{"compound": "SrSCl", "space_group": "Cmce", "system": "wavelength: 160, thickness: 2000, diameter: 50, bias: 3, gap: HSE06, bands: semilocal", "method": "AMSET (on r2SCAN's bands)", "electron mobility (μe) in the PD [cm²/Vs]": 4.9, "μp in the photodiode [cm²/Vs]": 5.1}